Calculated properties

| compound | space group | case | theory | vacancy-induced change in total magnetic moment [μB] |
|---|---|---|---|---|
| Si1 Te4 Zn2 | I-4, #82 | neutral Zn vacancy | r2SCAN meta-GGA | 2 |
| Mg2 O12 Zr5 | P1, #1 | neutral O vacancy | r2SCAN meta-GGA | 0.00 |